DFT results

At the HSE06+D3 level, cadmium dichloride (space group R-3m) (remark: without LO-TO splitting) shows a top optical phonon of 236 cm-1.